First-principles data

cubic InB3P4 in P-43m | BLYP | V/N 16 Å^3/atom